First-principles data

The (010) surface plane of In2PSb (No. 8) (8.8 Å film) was studied in r2SCAN, where its VBM depth below vacuum equals 5.1 eV.
Within HSE06, the (100) surface of BeGeN2 (Pna21) (5.1 Å film) is found to have a VBM depth below vacuum of 6.3 eV.
The (001) surface of Sr3SiO (Pnma) (14.1 Å film) was studied in HSE12s, where its VBM depth below vacuum equals 1.9 eV.
The (100) surface of EuFCl (P4/nmm) (6.0 Å film) was studied in r2SCAN, where its VBM depth below vacuum equals 2.1 eV.
Within TASK, the (100) surface of FrAuSe (Cmcm) (14.6 Å film) is found to have a VBM depth below vacuum of 3.9 eV.
Within r2SCAN+D4, the (11-20) surface plane of GaAl2B2As5 (No. 160) (3.8 Å film) is found to have a VBM depth below vacuum of 5.6 eV.
Within PBEsol, the (0001) surface of CsMo3S3 (P63/m) (8.8 Å film) is found to have a VBM depth below vacuum of 4.2 eV.
A (100) film of CuBiO3 (about 10 Å thick (on the ordered crystal's own axes), with As for the outermost Bi) was studied in PBEsol, where its VBM depth below vacuum equals 6.5 eV.
Within TASK, the (001) surface plane of Ca2NH (No. 227) (12.5 Å film) is found to have a VBM depth below vacuum of 2.6 eV.
The (101) surface plane of BaIn2Te4 (No. 125) (10.9 Å film) was studied in LDA, where its VBM depth below vacuum equals 5.3 eV.
The (010) surface plane of Cd3Se2Te (No. 44) (13.2 Å film) was studied in LDA, where its VBM depth below vacuum equals 5.6 eV.
Within r2SCAN+D4, a free-standing 2D crystal of SiSe (No. 36) (1 layer) is found to have a VBM depth below vacuum of 5.0 eV.
Within r2SCAN, the (101) surface plane of RbCaCl3 (No. 127) (8.7 Å film) is found to have a VBM depth below vacuum of 7.3 eV.
Within BEEF-vdW, the (110) surface plane of Ni2P2O7 (No. 12) (9.9 Å film) (remark: not the ground state) is found to have a VBM depth below vacuum of 7.0 eV.
Within vdW-DF-cx, the (11-20) surface of BaTiF6 (R-3m) (11.1 Å film) is found to have a VBM depth below vacuum of 8.8 eV.
The (10-10) surface plane of BaTlSb (No. 186) (12.6 Å film) was studied in PBEsol, where its VBM depth below vacuum equals 3.2 eV.